Computed values

crystal & symmetry & theory & cell volume per atom [Å^3/atom] \\
\hline
rhombohedral In$_{2}$TeSe & R3m & r²SCAN+D3(BJ) & 32.4 \\
monoclinic AgS & C2/c & PBEsol & 19.0 \\